DFT results

Formula  Case  Functional  Remark  ΔEB(Hf 4f7/2) relative to the substrate line [eV]  Hf 4f7/2 final-state shift vs. the substrate line [eV]
clean monoclinic HfO2(-111) surface  surface Hf atom (bonded to 6 O, and to C of the adsorbate; 0.9 Å below the adsorbate-free surface's top heavy atom; one of 2 alike) beside the adsorbed product of the step CCTBA → CO* + C11H10Co2O5* (CCTBA dissociates at its Co-C bond), coverage = 0.76/nm2  r2SCAN ΔSCF on r2SCAN+rVV10 geometries  its lab check passed, but had no case like this; the product may have lower forms; less sure, as electrons probably drifted into a level that the hole pulls down; less sure for a transition metal in a compound  -0.14  -0.07